With r2SCAN+rVV10, we obtain for an initially uncovered monoclinic-phase HfO$_{2}$ ($\bar{1}$11) facet following adsorption of 10.7 HF per square nanometre (1.31 nm² cell) (remark: a rebuilt layer, which a real surface needn't reach; from a provisional projection) a mean ICOHP of the intact back bonds to Hf before the modification (lifted surface O bonded to 2 H of the added atoms) of -6.18 eV and a mean ICOHP of the intact back bonds to Hf after the modification (lifted surface O bonded to 2 H of the added atoms) of -3.23 eV.